BeMg3SeTeS2 (space group Cm), +1.6% uniaxial strain along [010], other dimensions held by DFT-PBEsol => elastic strain energy 1.507 meV/atom, longitudinal stress in uniaxial tension (+) or compression (−) 1.276 GPa
La3SbBiAs (space group C2/c), at 2 GPa by r²SCAN+SOC => volume 32.8 Å³ per atom